DFT results

Crystal  Functional  Mean linear thermal expansion from 300 K to 1200 K in dynamics under a potential corrected by DFT [10⁻⁶/K]
monazite-type TbPO4  PET-OMat corrected by r²SCAN, by classical dynamics  11.1